| Compound | Symmetry | experiment | Theory | Rigidity modulus [GPa] | Young's modulus [GPa] |
|---|---|---|---|---|---|
| HgGeSb2 | I-42d | - | r2SCAN+rVV10 | 24 | 62 |
| HgSO4 | Pmn21 | - | r2SCAN meta-GGA | 21 | 58 |
| MnTaO4 | P2/c | - | r2SCAN+U | 84 | 219 |
| Ba2Al7Si | P4mm | - | r2SCAN meta-GGA | 41 | 98 |
| W15IrB16 | C2 | - | r2SCAN meta-GGA | 176 | 452 |
| MgInF5 | C2/c | - | r2SCAN+rVV10 | 41 | 108 |
| Ag18Bi5RuSe18 | P1 | - | r2SCAN+rVV10 | 12 | 33 |
| FeHg7As8P8 | P1 | - | r2SCAN+rVV10 | 17 | 44 |
| Ag4CdSi2S7 | Cc | - | r2SCAN meta-GGA | 16 | 42 |
| SrPb15Se16 | Im-3m | - | r2SCAN+rVV10 | 30 | 76 |
| GdScGe2O7 | C2 | - | r2SCAN meta-GGA | 44 | 118 |
| BaTi2As2O | P4/mmm | - | DFT-LDA | 45 | 116 |
| Ca5Sb3 | P63/mcm | - | r2SCAN+rVV10 | 29 | 70 |
| TbPt4Ag | Cmmm | - | r2SCAN meta-GGA | 60 | 161 |
| rock-salt SnTe | Fm-3m | shear modulus = 19.7 GPa (ultrasonic pulse echo), Young's modulus = 51.2 GPa (ultrasonic pulse echo) | r2SCAN meta-GGA | 31 | 75 |
| CaGe2 | P-3m1 | - | r2SCAN+rVV10 | 35 | 87 |
| Y6Bi17PdO36 | P1 | - | r2SCAN meta-GGA | 23 | 61 |
| L12 FeNi3 | - | - | r2SCAN meta-GGA | 105 | 270 |
| KNaZnP2O7 | P21/c | - | r2SCAN meta-GGA | 20 | 53 |
| Cs2MgBr4 | Pnma | - | r2SCAN meta-GGA | 4 | 12 |
| Pd3Al2 | I4/mmm | - | r2SCAN meta-GGA | 53 | 145 |
| o'-P2O5 | Pnma | P2O5 (amorphous): shear modulus = 12.1 GPa, Young's modulus = 31.4 GPa | r2SCAN+rVV10 | 44 | 101 |
| Cu2Ga2Te3Se | C2 | - | r2SCAN meta-GGA | 29 | 75 |
| RaY2O2 | I4/mmm | - | r2SCAN+rVV10 | 18 | 47 |